| Crystal | System | Theory | Remark | Core-level Ga 2p binding-energy shift (relative to its element's mean in the defect-free film) [eV] |
|---|---|---|---|---|
| a-InGaO (In:Ga = 1:5) | Ga atom (neighbours O at 1.81, 1.84 and 1.87 Å; H at 1.57 Å; nearest metal Ga at 2.94 Å; 1.57 Å from the defect) at interstitial H (charge -1; as H on metal; nearest metals Ga at 1.6 Å, Ga at 2.3 Å, Ga at 2.4 Å, Ga at 2.9 Å and In at 3.2 Å) | HSE06 ΔSCF on r²SCAN geometries | not checked against measurements; a learned potential made the glass; usually not the lowest form at this charge; without the cell's charged background, about 0.2 eV higher per unit of positive charge | -0.40 |